DFT results

At the a search for surface states (r2SCAN) level, Cu2Ga2W3MoO16 (Pc) shows a computed total in-gap energy width of surface states of 0.01 eV, a computed extension of filled surface states into the gap from the valence band edge of 0.01 eV and a computed in-gap extent of unoccupied surface states below the bulk CBM of 0.00 eV.
At the DFT-r2SCAN level, AgInGeS4 (Pna21) shows a compression modulus of 36 GPa.
According to DFT-r2SCAN, intermetallic Mg₃Pt₆Ga₂Pb (I4/mmm) has a compression modulus of 80 GPa.
According to HSEsol, In32Sb2Te15S31 (Pmm2) has a computed electronic band gap E_g with SOC included of 1.92 eV, a volumetric mass density of 4.50 g/cc and a formation energy ΔE_cp relative to the most competing phases of 48 meV atom⁻¹.
At the DFT-r2SCAN level, Ca3La5N7 (R3m) shows a magnetic moment per atom of 0.0 μB per atom.
According to DFT-HSE06, Na5In2Ga3O10 (P-1) has a computed band gap of 4.3 eV.
At the DFT-PBEsol level, Ti15S16 (Cm) shows an E_f of -1.6 eV/atom.
According to r2SCAN+U, scaled to measurement, ZnInO(PO₄) (C2/c) has a Mn²⁺ emission energy (r2SCAN+U) of 1.69 eV.
At the DFT-r2SCAN level, Mo₁₀As₇ (molybdenum arsenide) (P1) (nonmagnetic calculation) shows a mean atomic volume of 17 Å³ per atom.
At the DFT-HSE06 level, ZnInAl₄As₅Te (Pc) shows a computed smallest direct gap of 2.10 eV.
According to r2SCAN+rVV10, Rb2HfTe3 (P21/c) has a mean atomic volume of 38 Å³ per atom.
At the DFT-r2SCAN level, the (2 0 1̄) face of Pr₂TbTaN₄ (praseodymium terbium tantalum nitride) (C2/c) (remark: on (20−1), N next to Pr, H to N and Pr) shows an E_a(NH₃* dissociation, r2SCAN) of 0.40 eV and a r2SCAN transition-state energy for NH₃ dissociation of -0.32 eV.
At the DFT-r2SCAN level, TlCaB5O10 (P21/c) shows a volumetric mass density of 4.69 g/cc, a formation energy ΔE_cp relative to the most competing phases of 12 meV atom⁻¹ and a crystal binding energy relative to isolated atoms of 6.20 eV/atom.
According to r2SCAN+rVV10, Cs₂MnAl(CN)₆ (Fm3̄m) has a mean atomic volume of 16 Å³ per atom.
At the r2SCAN+U level, GaTi₃O₈ (gallium titanium oxide) (P1̄) (remark: the magnetic order is undecided) shows a magnetic moment per atom of 0.1 μB per atom.
At the r2SCAN+rVV10 level, the (101̄4) face of Li₂MoTe₂ (lithium molybdenum telluride) (R3̄c) shows a surface energy σ of 0.3 J/m2.
According to DFT-r2SCAN, the Li₂CaMg₄Al₂N₆(1 1̄ 0) surface (P1̄) has a surface energy σ of 1.4 J/m2.
At the DFT-r2SCAN level, Pt2GaP (Pmn21) shows a magnetic moment per atom of 0.0 μB per atom.
At the DFT-r2SCAN level, clinoenstatite-type magnesium metagermanate shows a modulus of rigidity of 74 GPa and a Young's modulus of 186 GPa.
At the DFT-r2SCAN level, LaRuSi₃ (lanthanum ruthenium silicide) (I4mm) shows a mean atomic volume of 18 Å³ per atom.
According to DFT-PBEsol, Ba6SrCuSn8O24 (Amm2) has a compression modulus of 144 GPa.
At the DFT-r2SCAN level, the (10-13) surface of NbPtAl (P63/mmc) shows a workfunction of 4.3 eV.
According to r2SCAN+rVV10, MgV₂O₄(OH)₄ (C2) has an E_f of -2.0 eV/atom.
At the RPBE level, the (0001) face of ZnTa₃S₆ (zinc tantalum sulfide) (P6₃22) (slab: large) shows a RPBE adsorption energy of H of -0.68 eV, an OH adsorption energy (RPBE) of -0.62 eV and a H adsorption energy minus OH adsorption energy (RPBE) of -0.05 eV.
At the DFT-HSE06 level, La₇YO₁₂ (lanthanum yttrium oxide) (C2/c) shows a mean atomic volume of 18 Å³ per atom.
At the DFT-r2SCAN level, intermetallic Y₂CuAl (Amm2) (remark: the magnetic order is undecided) shows a magnetic moment per atom of 0.1 μB per atom.
According to DFT-r2SCAN, Sc₅As₄Se (Immm) has an E_f of -1.7 eV/atom.
At the r2SCAN+rVV10 level, Na2Ir(OH)6 (P-1) shows a volumetric mass density of 4.37 g/cc, a formation energy ΔE_cp relative to the most competing phases of 11 meV atom⁻¹ and a crystal binding energy relative to isolated atoms of 3.96 eV/atom.
According to r2SCAN, against HSE06's band edges, P on S's site in LiCuZnSiS4 (P-421m) has a donor transition level below the conduction band minimum of 2.51 eV, an acceptor transition level relative to the valence band maximum of 1.44 eV and a distance of the deepest charge transition level from the closer band edge of 1.44 eV.
According to r2SCAN+U+rVV10, GeMoO₅ (P4/n) has a mean atomic volume of 12 Å³ per atom.
At the DFT-PBEsol level, Cs₂Rh₂Cu₄P₅ (cesium rhodium copper phosphide) (I4/mmm) shows a volumetric mass density of 5.78 g/cc, a formation energy ΔE_cp relative to the most competing phases of 42 meV atom⁻¹ and a density of states at the Fermi level of 0.36 per eV per atom.
According to the study of adsorption in HSE06+D4 (starting from r2SCAN's structures), the (1 1 0) face of Ni₂N (dinickel nitride) (P4/mmm) has an adsorption energy ΔE_H calculated with HSE06+D4 of -0.61 eV, an energy of adsorption of CO from the D4-corrected HSE06 hybrid functional of -1.32 eV and a HSE06-D4 adsorption energy of H relative to that of CO of 0.71 eV.